DFT-PBE gives YFe2Al10 (space group Cmcm) a formation energy per atom of -0.36 eV per atom.